VAuNi4 (space group F-43m, No. 216) by DFT-r2SCAN => V/N 11.9 A^3/atom
Ti6C3N2 (space group C2/m, No. 12) by DFT-PBEsol => DOS near EF (about ±0.4 eV) 0.346 states/eV per atom
RuCoNiAl (space group I-4m2, No. 119) by DFT-PBEsol => DOS near EF (about ±0.4 eV) 1.175 states/eV per atom, near-EF spin polarization -24.80 %, maximum site-projected spin moment 1.293 Bohr magnetons
Hf2ZrTaSe8 (space group Pm), sheet, 1 layer by vdW-DF-cx (remark: doubtful: it includes the strain energy of another functional's geometry) => heat of formation -1.14 eV atom⁻¹